Computed values

compound  space group  case  method  remark  result
(010)-oriented monoclinic Co2Ge4Hf3 surface  C2/m  slab thickness = 6.0 Å  hybrid DFT (HSE06)  -  electronic density of states near the Fermi level (within about 0.2 eV) 0.302 states/eV per atom; spin polarization near E_F -8.64 %; largest atomic spin magnetic moment 1.779 Bohr magnetons
(110)-oriented tetragonal Al2Co3Ti5 surface  P4/mmm  slab thickness = 8.1 Å  DFT (PBEsol)  doubtful: two programs disagree under PBEsol  electronic density of states near the Fermi level (within about 0.2 eV) 0.986 states/eV per atom
ScGeTe4  Cmc21  sheet, 1 layer  DFT-LDA  -  electronic density of states near the Fermi level (within about 0.2 eV) 0.430 states/eV per atom
(101)-oriented tetragonal Ba2Rh surface  P4_2/mnm  slab thickness = 7.7 Å  hybrid DFT (HSE06)  -  electronic density of states near the Fermi level (within about 0.2 eV) 0.737 states/eV per atom
(100)-oriented tetragonal BaIr2Sn2 surface  P4/nmm  slab thickness = 9.1 Å  DFT (r2SCAN)  -  electronic density of states near the Fermi level (within about 0.2 eV) 0.568 states/eV per atom
HfNb2TiO8  Cmm2  (100) surface, 10.1 Å film  DFT (PBEsol)  doubtful: the cell isn't fully relaxed  electronic density of states near the Fermi level (within about 0.2 eV) 0.378 states/eV per atom; spin polarization near E_F 32.48 %; largest atomic spin magnetic moment 0.360 Bohr magnetons
trigonal CS2V2  P-3m1  2D slab, 1L  HSE06+D3(BJ)  -  electronic density of states near the Fermi level (within about 0.2 eV) 0.248 states/eV per atom
(001)-oriented orthorhombic BiIn2Te surface  Cmcm  slab thickness = 6.1 Å  DFT (PBEsol)  doubtful  electronic density of states near the Fermi level (within about 0.2 eV) 0.426 states/eV per atom
(010)-oriented orthorhombic Au3In5Sb surface  Imm2  slab thickness = 7.0 Å  hybrid DFT (HSE06)  -  electronic density of states near the Fermi level (within about 0.2 eV) 0.354 states/eV per atom
orthorhombic B3W2  Imm2  -  hybrid DFT (HSE06)  -  electronic density of states near the Fermi level (within about 0.2 eV) 0.215 states/eV per atom
tetragonal CoCu2Sc3  P4/mmm  -  MS-B86bl  -  electronic density of states near the Fermi level (within about 0.2 eV) 0.626 states/eV per atom; spin polarization near E_F 10.80 %; largest atomic spin magnetic moment 1.132 Bohr magnetons
tetragonal Co3Ta  I4/mmm  -  hybrid DFT (HSE06)  -  electronic density of states near the Fermi level (within about 0.2 eV) 0.305 states/eV per atom; spin polarization near E_F -33.12 %; largest atomic spin magnetic moment 1.739 Bohr magnetons
BaSrPd2P2  P-3m1  -  WC  -  electronic density of states near the Fermi level (within about 0.2 eV) 0.672 states/eV per atom
(110)-oriented tetragonal IrMo surface  P4/mmm  slab thickness = 5.8 Å  SCAN+rVV10  -  electronic density of states near the Fermi level (within about 0.2 eV) 0.968 states/eV per atom
Pd2Pt3  -  slab cut parallel to the (110) plane, parent-cubic {100} orientation, thickness of about 8 Å, with replacement of the outermost palladium by nickel  DFT (PBEsol)  -  electronic density of states near the Fermi level (within about 0.2 eV) 1.862 states/eV per atom; spin polarization near E_F -18.81 %; largest atomic spin magnetic moment 0.796 Bohr magnetons
rhombohedral S3Sr4  R-3m  -  rev-vdW-DF2  -  electronic density of states near the Fermi level (within about 0.2 eV) 0.267 states/eV per atom
BaPt2Ga2  P4/nmm  (100) surface, 6.7 Å film  DFT-LDA  doubtful  electronic density of states near the Fermi level (within about 0.2 eV) 0.404 states/eV per atom
SrYZn2Ga2  P-3m1  (11-20) surface, 8.9 Å film  DFT (PBEsol)  -  electronic density of states near the Fermi level (within about 0.2 eV) 0.682 states/eV per atom
(001)-oriented orthorhombic FeV11 surface  Immm  slab thickness = 6.2 Å  HISS  -  electronic density of states near the Fermi level (within about 0.2 eV) 0.800 states/eV per atom
(11-20)-oriented hexagonal CaPt4Sn2Y surface  P-6m2  slab thickness = 11.3 Å  r2SCAN+SOC  -  electronic density of states near the Fermi level (within about 0.2 eV) 0.493 states/eV per atom
Al2Au2Cu3  -  slab cut parallel to the (001) plane, ≈13-Å-thick layer with the outermost Al substituted by Ga, indices in the ordered crystal's lattice basis  hybrid DFT (HSE06)  -  electronic density of states near the Fermi level (within about 0.2 eV) 0.310 states/eV per atom
(110)-oriented tetragonal C2NbTi surface  P4/mmm  slab thickness = 8.8 Å  optB88-vdW  -  electronic density of states near the Fermi level (within about 0.2 eV) 0.260 states/eV per atom
rock-salt InAs  Fm-3m  (110) surface, 16.0 Å film  DFT (PBEsol)  -  electronic density of states near the Fermi level (within about 0.2 eV) 0.589 states/eV per atom
(001)-oriented orthorhombic Al8FeRh2 surface  Immm  slab thickness = 16.0 Å  DFT (r2SCAN)  not the ground state  electronic density of states near the Fermi level (within about 0.2 eV) 0.269 states/eV per atom; spin polarization near E_F 28.23 %; largest atomic spin magnetic moment 1.692 Bohr magnetons